Simulation summary

Crystal	Space group	Case	Theory	Result
C18H10F2N2O4	P21/c	-	SCAN+rVV10	calculated smallest direct gap 0.512 eV
GaAlB<sub>6</sub>N<sub>8</sub>	Pmm2, #25	at 1 GPa	rev-vdW-DF2	volume 10 Å³ per atom